hybrid DFT (HSE06) run on a Si vacancy near the interface of SiO2 on 4H-SiC(1-100), 3.8 Å into the 4H-SiC from interface 2, at a site bonded to 4 C (remark: one site in one model; this method missed its lab check) finished: isotropic C-13 hyperfine coupling of the atom with the most spin (charge state -3) = 122.9 MHz
PBEsol on HSE06 geometries run on monoclinic zirconium(IV) oxide, pair made of Zr-site Si and Zr-site Sr (Si_Zr–Sr_Zr), charge -1, spin 1/2, about C1 symmetry, nucleus: Zr with 7 O at 2.07 to 2.28 Å, 2.17 Å from the atom with the most spin (remark: this charge is never the stable one) finished: net spin on the atom (in its Voronoi cell) = 0.001 electrons